Relaxed structures from a DFT study of Be on Ga's site next to Si on In's site in InGaAs2 (P-4m2); In and Ga in alternate (001) planes (the real alloy is mostly random)

They can include metastable forms, forms that only their symmetry keeps from distorting, and reference structures, such as a clean host or a free molecule. Many lattices were held, and may come from another functional. Learned potentials proposed many of the starting structures, and made any amorphous part.

A supercell with the defect (32 As, 1 Be, 15 Ga, 15 In and 1 Si atoms), relaxed in r2SCAN:
64
Lattice="8.306 -8.306 0 8.306 8.306 0 0 0 11.8449" pbc="T T T"
Si 8.308 -8.275 0.025
In 8.313 -4.212 0.016
In 4.153 -4.133 0.012
In 8.306 0.008 0.005
In 12.481 0.01 0.04
In 4.152 4.122 0.041
In 4.132 0.067 0.074
As 8.407 -6.392 1.531
As 8.314 6.389 1.468
As 4.165 -2.061 1.603
As 8.311 -2.101 1.596
As 12.441 -2.079 1.602
As 8.291 2.109 1.602
As 12.458 2.095 1.607
As 4.044 2.104 1.694
Ga 14.525 -2.038 2.927
Be 2.091 1.993 2.903
Ga 14.575 2.026 2.907
Ga 6.179 2.077 2.945
Ga 10.374 -2.161 2.997
Ga 6.239 -2.092 2.97
Ga 2.094 -1.98 2.966
Ga 10.373 2.074 2.974
As 10.373 -4.334 4.203
As 2.075 0.126 4.245
As 6.247 -4.19 4.307
As 6.226 -0.005 4.324
As 10.381 -0.031 4.317
As 14.546 -0.004 4.329
As 6.238 4.171 4.301
As 10.372 4.186 4.3
In 12.41 -4.156 5.878
In 4.154 -4.139 5.928
In 8.362 -4.15 5.876
In 0.048 0.019 5.889
In 4.11 0.019 5.886
In 8.305 0.004 5.922
In 12.458 0.005 5.922
In 8.304 4.162 5.917
As 8.309 -6.22 7.51
As 8.31 -2.086 7.51
As 12.481 -2.074 7.529
As 4.126 -2.04 7.539
As 4.12 2.07 7.533
As 8.306 2.08 7.521
As 12.493 2.068 7.543
As 8.309 6.248 7.511
Ga 6.283 -6.221 8.923
Ga 10.338 -6.223 8.922
Ga 6.227 -2.075 8.881
Ga 10.389 -2.086 8.88
Ga 6.214 2.057 8.875
Ga 10.394 2.057 8.878
Ga 6.267 6.211 8.913
Ga 10.343 6.22 8.92
As 10.389 4.132 10.249
As 6.234 -4.145 10.263
As 10.39 -4.148 10.265
As 6.193 -0.007 10.261
As 10.412 -0.013 10.252
As 6.215 4.127 10.254
As 1.934 -0.002 10.397
As 14.687 -0.005 10.389
In 8.303 4.184 11.826

A supercell with the defect (32 As, 1 Be, 15 Ga, 15 In and 1 Si atoms), relaxed in HSE06:
64
Lattice="8.306 -8.306 0 8.306 8.306 0 0 0 11.8449" pbc="T T T"
Si 8.311 -8.277 0.025
In 8.316 -4.215 0.018
In 4.153 -4.134 0.011
In 8.304 0.007 0.004
In 12.484 0.011 0.042
In 4.149 4.118 0.044
In 4.131 0.066 0.077
As 8.414 -6.393 1.531
As 8.312 6.388 1.464
As 4.164 -2.062 1.599
As 8.312 -2.101 1.592
As 12.442 -2.08 1.598
As 8.289 2.11 1.596
As 12.461 2.096 1.605
As 4.038 2.102 1.695
Ga 14.526 -2.041 2.929
Be 2.09 1.994 2.905
Ga 14.579 2.025 2.908
Ga 6.179 2.076 2.946
Ga 10.375 -2.163 2.997
Ga 6.239 -2.093 2.968
Ga 2.092 -1.98 2.964
Ga 10.373 2.074 2.971
As 10.372 -4.337 4.205
As 2.075 0.131 4.245
As 6.249 -4.19 4.31
As 6.226 -0.005 4.328
As 10.381 -0.03 4.321
As 14.546 -0.004 4.334
As 6.238 4.17 4.307
As 10.37 4.187 4.302
In 12.408 -4.159 5.877
In 4.154 -4.141 5.924
In 8.362 -4.15 5.876
In 0.05 0.02 5.887
In 4.109 0.02 5.884
In 8.305 0.005 5.921
In 12.457 0.005 5.923
In 8.305 4.165 5.918
As 8.31 -6.22 7.507
As 8.31 -2.084 7.507
As 12.478 -2.075 7.525
As 4.127 -2.041 7.531
As 4.122 2.07 7.529
As 8.305 2.082 7.517
As 12.491 2.069 7.539
As 8.309 6.251 7.508
Ga 6.281 -6.221 8.921
Ga 10.34 -6.224 8.922
Ga 6.226 -2.076 8.881
Ga 10.388 -2.085 8.882
Ga 6.215 2.059 8.877
Ga 10.392 2.057 8.879
Ga 6.264 6.212 8.913
Ga 10.346 6.221 8.918
As 6.235 -4.146 10.268
As 10.39 -4.149 10.269
As 6.191 -0.006 10.266
As 10.412 -0.012 10.259
As 6.213 4.129 10.259
As 10.389 4.133 10.252
As 1.935 -0.002 10.4
As 14.689 -0.003 10.393
In 8.303 4.183 11.823

A supercell with the defect (32 As, 1 Be, 15 Ga, 15 In and 1 Si atoms), relaxed in PBEsol:
64
Lattice="8.306 -8.306 0 8.306 8.306 0 0 0 11.8449" pbc="T T T"
Si 8.311 -8.273 0.029
In 8.313 -4.212 0.018
In 4.152 -4.13 0.011
In 8.305 0.011 0.004
In 12.485 0.015 0.042
In 4.15 4.122 0.041
In 4.135 0.071 0.077
As 8.417 -6.383 1.544
As 8.314 6.384 1.474
As 4.163 -2.058 1.604
As 8.311 -2.097 1.596
As 12.44 -2.078 1.602
As 8.288 2.113 1.601
As 12.46 2.1 1.61
As 4.036 2.11 1.701
Ga 14.527 -2.044 2.927
Be 2.083 1.983 2.893
Ga 14.578 2.023 2.911
Ga 6.177 2.074 2.947
Ga 10.374 -2.173 2.997
Ga 6.238 -2.096 2.969
Ga 2.091 -1.983 2.968
Ga 10.373 2.071 2.972
As 10.376 -4.357 4.191
As 2.075 0.133 4.24
As 6.248 -4.191 4.311
As 6.226 -0.008 4.325
As 10.38 -0.037 4.313
As 14.546 -0.008 4.332
As 6.237 4.168 4.304
As 10.371 4.184 4.3
In 12.408 -4.156 5.877
In 4.152 -4.136 5.927
In 8.368 -4.149 5.871
In 0.05 0.022 5.889
In 4.109 0.025 5.882
In 8.307 0.008 5.92
In 12.455 0.009 5.919
In 8.304 4.167 5.918
As 8.31 -6.216 7.509
As 8.311 -2.085 7.506
As 12.477 -2.071 7.527
As 4.128 -2.034 7.535
As 4.12 2.073 7.532
As 8.305 2.083 7.52
As 12.492 2.071 7.541
As 8.309 6.253 7.511
Ga 6.281 -6.224 8.921
Ga 10.339 -6.228 8.923
Ga 6.229 -2.078 8.879
Ga 10.387 -2.087 8.88
Ga 6.214 2.056 8.875
Ga 10.392 2.054 8.877
Ga 6.263 6.213 8.913
Ga 10.347 6.223 8.919
As 10.39 4.131 10.247
As 6.233 -4.147 10.265
As 10.389 -4.15 10.267
As 6.193 -0.008 10.262
As 10.413 -0.015 10.255
As 6.213 4.127 10.255
As 1.942 -0.001 10.397
As 14.684 -0.003 10.387
In 8.304 4.185 11.823

A supercell with the defect (32 As, 1 Be, 15 Ga, 15 In and 1 Si atoms), relaxed in RPBE:
64
Lattice="8.306 -8.306 0 8.306 8.306 0 0 0 11.8449" pbc="T T T"
Si 8.315 -8.272 0.028
In 8.314 -4.213 0.024
In 4.151 -4.128 0.013
In 8.306 0.015 0.004
In 12.484 0.016 0.042
In 4.149 4.12 0.044
In 4.134 0.077 0.078
As 8.433 -6.392 1.542
As 8.317 6.395 1.47
As 4.163 -2.056 1.605
As 8.311 -2.096 1.596
As 12.44 -2.078 1.602
As 8.286 2.115 1.602
As 12.463 2.101 1.613
As 4.02 2.11 1.709
Ga 6.284 -6.286 2.906
Ga 14.531 -2.043 2.924
Be 2.076 1.979 2.885
Ga 6.171 2.073 2.946
Ga 10.374 -2.184 2.999
Ga 6.237 -2.099 2.971
Ga 2.09 -1.975 2.97
Ga 10.372 2.07 2.974
As 10.372 -4.382 4.174
As 2.073 0.149 4.233
As 6.249 -4.198 4.309
As 6.225 -0.009 4.324
As 10.381 -0.043 4.309
As 14.546 -0.009 4.332
As 6.238 4.169 4.301
As 10.372 4.188 4.298
In 12.401 -4.158 5.868
In 4.153 -4.137 5.928
In 8.373 -4.148 5.868
In 0.052 0.026 5.888
In 4.106 0.028 5.882
In 8.307 0.011 5.917
In 12.454 0.01 5.92
In 8.305 4.169 5.919
As 8.308 -6.215 7.511
As 8.312 -2.084 7.504
As 12.479 -2.075 7.525
As 4.126 -2.033 7.535
As 4.117 2.075 7.535
As 8.306 2.085 7.52
As 12.494 2.07 7.545
As 8.31 6.256 7.512
Ga 6.282 -6.228 8.928
Ga 10.337 -6.231 8.928
Ga 6.229 -2.08 8.878
Ga 10.388 -2.087 8.878
Ga 6.214 2.056 8.874
Ga 10.393 2.054 8.877
Ga 6.263 6.215 8.916
Ga 10.348 6.224 8.922
As 10.389 4.13 10.247
As 6.234 -4.148 10.267
As 10.388 -4.149 10.266
As 6.192 -0.008 10.261
As 10.414 -0.015 10.254
As 6.212 4.126 10.255
As 1.936 -0.005 10.401
As 14.692 -0.003 10.396
In 8.303 4.193 11.827
